Formula	Case	Method	Core-level Mo 3d5/2 binding energy (from the Fermi level, calibrated to one measured line) [eV]	Core-level Mo 3d5/2 binding-energy shift (relative to the substrate's own line) [eV]
0.5 ML O(3-fold hollow)/Mo(110)-(2×1)	surface Mo atom (bonded to O and 10 Mo, and to O of the adsorbate; 1.1 Å below the adsorbate-free surface's top heavy atom) beside intact adsorbed iPrOH, areal coverage of 0.89 per square nanometer	PBEsol ΔSCF on r²SCAN+rVV10 geometries	228.15	0.25